DFT results

With rev-vdW-DF2, we obtain for Al(C2H5)2 adsorbed on Al/Ir-terminated IrAl(110) a shortest bond from adsorbate Al to surface Ir of 2.40 Å, a shortest bond from adsorbate Al to surface Al of 2.80 Å, a shortest bond from adsorbate C to surface Ir of 2.25 Å, a longest Al-C bond length within the adsorbate of 2.38 Å, a longest C-C bond length within the adsorbate of 1.54 Å and a Al-H bond length within the adsorbate of 2.02 Å.